Calculated properties

When *CCHCH2CO + *O → *CCHCHCO + *OH on Ru(0001) is calculated with r²SCAN+rVV10//rev-vdW-DF2 (remark: the same calculation in rev-vdW-DF2 missed its lab check), the activation barrier from the separately adsorbed reactants is 1.39 eV.
We ran rev-vdW-DF2 on *MoO2F2 + *B → *MoO2F + *BF on Mo(110) (remark: this method missed its lab check; the barrier may be too low, as DFT didn't follow the whole path; a lower minimum lies just before the saddle) and found that its activation barrier from the separately adsorbed reactants is 0.41 eV.
We ran rev-vdW-DF2 on the reaction Al(CH3CH(CH2)CH3)3F* + RuF4* → Al(CH3CH(CH2)CH3)2F* + Ru(CH3CH(CH2)CH3)F4* on Al-terminated RuAl(100) (remark: this method missed its lab check; the barrier may be too low, as DFT didn't follow the whole path) and found that its activation barrier from the separately adsorbed reactants is 1.09 eV.
When the elementary step *SiCl + *H → *HCl + *Si on the Ni-terminated (100) surface of δ-phase Ni2Si (b < a < c setting) is calculated with rev-vdW-DF2 (remark: this method missed its lab check), the activation barrier from the separately adsorbed reactants is 1.26 eV.
When the reaction Al(N(CH3)2)3* + ScCp2Cl* → Al(N(CH3)2)3Cl* + ScCp2* on Al/Sc-terminated Al3Sc(111) is calculated with r²SCAN+rVV10//rev-vdW-DF2 (remark: the same calculation in rev-vdW-DF2 missed its lab check), the activation barrier from the separately adsorbed reactants is 1.32 eV.
We ran rev-vdW-DF2 on Co(tmeda)Cl2* + Al(C2H5)2* → Co(tmeda)Cl* + Al(C2H5)2Cl* on the Al/Co-terminated CoAl(110) surface (tmeda: tetramethylethylenediamine) (remark: this method missed its lab check; only an estimate, as no saddle converged) and found that its activation barrier from the separately adsorbed reactants is 0.41 eV.
We ran optB88-vdW//rev-vdW-DF2 on the reaction CCHCH2CHC* + O* → CCHCHCHC* + OH* on Ir(111) (remark: the same calculation in rev-vdW-DF2 missed its lab check; a much lower path may exist) and found that its activation barrier from the separately adsorbed reactants is 1.28 eV.
We ran rev-vdW-DF2 on *Rh(CH2CHCH2)2 + *H → *Rh(CH2CHCH2) + *CH3CHCH2 on Rh(211) (remark: this method missed its lab check; the saddle is only one stage's, and another may be higher; DFT didn't follow the whole path; an earlier saddle may be higher) and found that its activation barrier from the separately adsorbed reactants is 0.82 eV.
When the step in which adsorbed RhCl(PF3)2 and adsorbed AlCl2 react to give adsorbed Rh(PF3)2 and adsorbed AlCl3 on Al/Rh-terminated RhAl(110) is calculated with rev-vdW-DF2 (remark: this method missed its lab check; a lower minimum lies just before the saddle; the top lies below the separated reactants or products), the activation barrier from the separately adsorbed reactants is -0.09 eV.
When the reaction Ni(tmeda)Cl2* + AlI3* → Ni(tmeda)Cl* + AlClI3* on Al/Ni-terminated NiAl(110) (tmeda: tetramethylethylenediamine) is calculated with rev-vdW-DF2 (remark: this method missed its lab check; the saddle is mainly another motion than the bond's breaking; further bonds break past the saddle; the top lies below the separated reactants or products), the activation barrier from the separately adsorbed reactants is -0.07 eV.
When the Langmuir–Hinshelwood step HI* + O* → OH* + I* on Al-terminated Al3Ta(110) is calculated with optB88-vdW//rev-vdW-DF2 (remark: the same calculation in rev-vdW-DF2 missed its lab check; the path may rise further; only an estimate, as no saddle converged; the top lies below the separated reactants or products), the activation barrier from the separately adsorbed reactants is -0.01 eV.
When Al(CH3CH(CH2)CH3)2* + TiBr4* → Al(CH3CH(CH2)CH3)2Br* + TiBr3* on the Al-terminated γ-TiAl(110) surface is calculated with r²SCAN+rVV10//rev-vdW-DF2 (remark: the same calculation in rev-vdW-DF2 missed its lab check; the energy of spin polarization is rev-vdW-DF2's; the program warned about an electronic state; close to its periodic image, so may depend on the cell's size; a lower minimum lies just before the saddle; the slab's lower magnetic state isn't used), the activation barrier from the separately adsorbed reactants is 0.29 eV.
We ran optB88-vdW//rev-vdW-DF2 on the reaction Me-amd* + H2O2* → HMe-amd* + OOH* on Ni(111) (HMe-amd: N,N'-dimethylacetamidine, Me-amd: N,N'-dimethylacetamidinate) (remark: the same calculation in rev-vdW-DF2 missed its lab check; a reactant or product has no intact minimum) and found that its activation barrier from the separately adsorbed reactants is 0.03 eV.
We ran r²SCAN+rVV10//rev-vdW-DF2 on the surface step MoCl4* + SiI3* → MoCl3* + SiClI3* on the silicon-terminated (112) face of tetragonal MoSi2 (remark: the same calculation in rev-vdW-DF2 missed its lab check; the surface itself rearranges; further bonds break past the saddle) and found that its activation barrier from the separately adsorbed reactants is 0.60 eV.
We ran optB88-vdW//rev-vdW-DF2 on the reaction NH3* + F* → NH2* + HF* on Ru/Si-terminated CsCl-type RuSi(110) (remark: the same calculation in rev-vdW-DF2 missed its lab check) and found that its activation barrier from the separately adsorbed reactants is 1.50 eV.
When the step Ta(CH3)3Cl2* + H* → Ta(CH3)3Cl* + HCl* on TaSi2(10-12) with Si termination is calculated with RPBE//rev-vdW-DF2, the activation barrier from the separately adsorbed reactants is 1.15 eV.
When the step in which adsorbed CH3CH(CH3)O and adsorbed NH3 react to give adsorbed CH3CH(CH3)OH and adsorbed NH2 on N/Ti-terminated TiN(100) is calculated with rev-vdW-DF2 (remark: this method missed its lab check; the saddle has no imaginary mode on a rigid slab; the top lies below the separated reactants or products), the activation barrier from the separately adsorbed reactants is 0.78 eV.
When the reaction WOF4* + SiH3* → WOF3* + SiH3F* on W(110) is calculated with rev-vdW-DF2 (remark: this method missed its lab check), the activation barrier from the separately adsorbed reactants is 0.55 eV.